Calculated properties

LC-ωPBE-D3(BJ)/SMD//B3LYP-D4 gives the aqueous cleavage of the Ge-Ge bond of Ge(GeH3)(OH)F-GeH3 (a cluster model of germanium) by HF (3 further explicit waters, etchant at 1 mol/L, associative path) (remark: this method missed its lab check) a ΔGRC relative to isolated reactants (T = 25 °C) of 22.4 kJ mol⁻¹, a G_rel of the 1st intermediate (adduct, T = 25 °C, referenced to separated reactants) of 36.2 kJ mol⁻¹, a free energy of the second transition state (Ge–Ge bond breaking) with respect to the isolated reactants at 25 °C of 158.2 kJ mol⁻¹, a G_rel of intermediate 2 after bond scission and attachment of a new group to the center (25 °C, reference: separated reactants) of 144.4 kJ mol⁻¹ and a free energy of the product complex with respect to the isolated reactants at 25 °C of 5.3 kJ mol⁻¹. r2SCAN with HSE06 band edges predicts that Li_i in lead(II) zirconate (PbZrO3) (No. 55) (chemical potentials referenced to the elemental phases) (remark: a lower state may be missing; not checked against measurements) has a defect formation energy at mid-gap of -1.45 eV and a most stable charge state with the Fermi level at midgap of 1 e. optB88-vdW//rev-vdW-DF2 gives the dissociation of adsorbed SiH2Cl2 to adsorbed SiHCl2 and H on Sc/Si-terminated ScSi(010) (unit cell with c < a < b) (remark: the same calculation in rev-vdW-DF2 missed its lab check; a much lower path may exist; it probably has a faster way to split; DFT didn't follow the whole path; a reactant or product has no intact minimum) an activation barrier relative to the adsorbed reactant of 1.68 eV and an apparent activation energy relative to the gas-phase reactant of -0.78 eV. HSE06 ΔSCF on r2SCAN+rVV10 geometries predicts that an N atom (in C6H18N3Ta; bonded to 2 C and Ta; N-C 1.45 Å, N-Ta 1.99 Å; one of 2 alike) of the adsorbed product of the step O-H* + O-Ta(NMe2)4* → (O)2Ta(NMe2)3* + HNMe2 (earlier: Ta(NMe2)5 binds at O-H and loses NMe2 as HNMe2) on a-InGaZnO4 functionalized with OH at 6.9 groups/nm² (surface coverage 0.86 nm⁻²) (remark: not checked against measurements; one small patch, and a learned potential made the glass; the surface is metastable, as it has a lower form; the product may have lower forms) has a N 1s binding energy shift with respect to N bonded to 2 C and Ta in gaseous pentakis(dimethylamido)tantalum, average of 5 such atoms of 0.48 eV. DFT (PBEsol) predicts that B hopping between interstitial positions in cubic calcium difluoride (path: the lowest for long-range travel, charge -1) (remark: a rival form or path lies close; the supercell may bias an open shell's anisotropy; not checked against measurements) has a rate of change of the diffusion barrier with equibiaxial tensile strain in the (001) plane, lowest value over orientations of -63 meV/%, a biaxial strain sensitivity of the activation energy for migration, (001) plane, tension positive, signed maximum over orientations of 37 meV/%, a (∂Em/∂ε)_min over orientations, uniaxial stress along [110], tension positive of -80 meV/% and a largest (most positive) strain coefficient of the migration energy among orientations, under uniaxial tension along [110] of 47 meV/%. r2SCAN+rVV10 predicts that the band of the symmetric Si-C stretch of CH bonded to three Si (mixed with the Si-P stretch of PH2 bonded to Si; one mode per cell) at the reacting site after the step PH3(g) → PH2* + H* (at the two atoms of one dimer (bare Si and bare C)) on clean 2×1-reconstructed Si(001) surface (2.4 nm² surface cell) (remark: the product may have lower forms; less sure, as it couples to atoms that were held) has a contribution of the assigned motion to the band of 46 %. RPBE//rev-vdW-DF2 gives SiH2Cl2 adsorbed on Si-terminated CoSi2(111) precovered with 0.7 iPr-dad per nm² (1.49 nm² cell, iPr-dad: 1,4-diisopropyl-1,4-diazabutadiene) (remark: the same calculation in rev-vdW-DF2 missed its lab check on clean surfaces; the clean surface's cell may differ in width) a change in adsorption energy relative to the clean surface (positive = weaker binding) of 0.01 eV. RPBE on r2SCAN geometries gives Mn migration by the vacancy mechanism in ZrSi2 (Cmcm) (on Zr's site, paired with a vacancy of Zr, axes c < a < b) (remark: the same calculation in r2SCAN missed its lab check) an activation energy of diffusion at a fixed vacancy concentration of 3.59 eV. r2SCAN+rVV10 predicts that a surface In atom (bonded to 5 O, and to O of the adsorbate; 1.4 Å below the adsorbate-free surface's top heavy atom; one of 2 alike) beside the adsorbed product of the step OH* + CF3COOH → O2CCF3* + H2O on hydroxylated (111) surface of bixbyite-type In2O3 with a bridging OH coverage of 3.4 nm⁻² (surface coverage 0.56 nm⁻²) (remark: the product may have lower forms) has a shortest In-O bond distance of 2.11 Å, a largest bond length d(In–O) of 2.33 Å and an In(surface)-O(adsorbate) bond distance of 2.23 Å. r2SCAN+rVV10//rev-vdW-DF2 predicts that Mo(PhEt)2 adsorbed on Mo(110) precovered with 4.6 H per nm² (1.75 nm² cell, PhEt: ethylbenzene) (remark: the same calculation in rev-vdW-DF2 missed its lab check on clean surfaces) has a change in adsorption energy relative to the clean surface (positive = weaker binding) of 0.10 eV. r2SCAN meta-GGA predicts that P trapped at a vacancy of Si in VSi2 (P6222) (remark: not checked against measurements) has a log10 of the vacancy-to-host-atom ratio at which half of the phosphorus is trapped at 100 °C of -86.6, a log10 of the vacancy-to-host-atom ratio at which half of the phosphorus is trapped at 400 °C of -48.4 and a log10 of the vacancy-to-host-atom ratio at which half of the phosphorus is trapped at 800 °C of -30.7. r2SCAN+rVV10 gives a free-standing (100) film of 6 cation layers cut from polar orthorhombic (Pca21) ZrO2 (polar axis c, 1×2 cell, bare, doped with 1 Y for Zr and 1 interstitial H per 51 Å² cell, dopants in the outermost cation layer) (remark: not checked against measurements; the doped film is only metastable) an ECN_av(Y) of 4.2, an average bond length d_avg at the Y site of 2.182 Å, an average Bader effective charge of Y of 2.24 e, a smallest Y-to-H distance r_min of 3.01 Å and an average change in host bond vectors far from the dopant sites of 0.01 Å. r2SCAN-D4//ωB97X-D3(BJ) predicts that the gas-phase dissociative ionization e⁻ + Co(NH2)(iPr-amd) → Co(iPr-amd)⁺ + NH2 + 2 e⁻ (iPr-amd: N,N'-diisopropylacetamidinato) (remark: not checked against measurements) has a thermochemical reaction threshold ΔE(0 K) of 9.35 eV. RPBE//rev-vdW-DF2 predicts that Ru(dmbd)(CO)3 adsorbed on Ru(10-15) precovered with 5.9 CO per nm² (1.69 nm² cell, dmbd: 2,3-dimethylbutadiene) (remark: the same calculation in rev-vdW-DF2 missed its lab check on clean surfaces) has a surface binding energy of the adsorbate, Eb (negative if bound) of -0.30 eV. ωB97M-V//ωB97X-D3(BJ) gives the reaction of WO2Cl2 with Si2Cl6 to form WO2(SiCl3)Cl and SiCl4 in the gas phase a transmission coefficient κ (Eckart tunneling, highest TS, 100 °C) of 1, a transmission coefficient κ (Eckart tunneling, highest TS, 200 °C) of 1, a transmission coefficient κ (Eckart tunneling, highest TS, 300 °C) of 1 and a transmission coefficient κ (Eckart tunneling, highest TS, 400 °C) of 1. RPBE predicts that diffusion of S along the Σ9 (114)[1-10] symmetric tilt grain boundary of fcc Ir (remark: the same calculation in r2SCAN missed its lab check) has a substitutional sulfur energy relative to the most stable sulfur state there of 0.08 eV, a ΔE(S_Ir–V_Ir) vs. the lowest-energy S configuration there of 0.22 eV and a relative energy of the S interstitial or interstitialcy, referenced to the most stable S state there of 0.00 eV.